| Compound | Case | Functional | Remark | Result |
|---|---|---|---|---|
| bare TiN(100) | reaction [C6H6N]* + Mo(CO)6 → [C6H6N]Mo(CO)5* + CO at a full inhibitor layer of aniline (bound by aniline → C6H6N* + ½ H2; 4.5 per nm²), less one molecule per cell,, 1.78 nm² cell | r2SCAN+rVV10 | not checked against measurements; its electronic state is in doubt | reaction barrier from the adsorbed state 1.44 eV |
| clean copper (100) surface | reaction Ru(EtCp)2 → Ru(EtCp)* + EtCp* (Ru(EtCp)2 = bis(ethylcyclopentadienyl)ruthenium), supercell area of 1.01 nm² | rev-vdW-DF2//r2SCAN+rVV10 | r2SCAN+rVV10 missed its lab check on barriers; crowded by its periodic images | reaction barrier from the adsorbed state 1.91 eV |
| 4H-SiC(0001) surface with one OH group bonded to each topmost Si | reaction O-H* + RuCp2 → O-Ru(C5H5)* + CpH (RuCp2 = bis(cyclopentadienyl)ruthenium), supercell area of 0.98 nm² | rev-vdW-DF2//r2SCAN+rVV10 | r2SCAN+rVV10 missed its lab check on barriers; a lower path may exist; on the hexagonally stacked one of this polytype's two terraces | reaction barrier from the adsorbed state 2.91 eV; transition-state energy relative to the separated reactants 2.45 eV |
| clean ruthenium (0001) surface | reaction C8H18O3P* → C8H17* + HO3P* at a full inhibitor layer of octylphosphonic acid (bound by OctPO3H2 → PC8H18O3* + ½ H2; 5.7 per nm²), supercell area of 1.57 nm² | r2SCAN+rVV10 | this method missed its lab check on layers' densities and losses | activation barrier 3.06 eV |